DFT results

We ran VASP (LDA) on −1%-strained Si with one Tl atom knocked off its site and found that its threshold electron beam energy for displacement damage is 761 keV, its FP formation energy is 6.02 eV, its barrier height for the return path is 1.12 eV and its defect-pair relaxation volume V_rel is -13.9 Å^3.
We ran PBEsol Born-Oppenheimer dynamics with relativistic knock-on kinematics on a recoiling cadmium atom in +1%-strained AlP and found that its threshold electron beam energy for displacement damage is 259 keV.
When Tl knocked out of InP at −1% strain is calculated with VASP (LDA), the threshold electron beam energy for displacement damage is 623 keV, the FP formation energy is 4.81 eV, the barrier height for the return path is 0.390 eV and the defect-pair relaxation volume V_rel is -12.1 Å^3.
We ran PBEsol Born-Oppenheimer dynamics with relativistic knock-on kinematics on a recoiling thallium atom in +2%-strained GaAs and found that its threshold electron beam energy for displacement damage is 477 keV.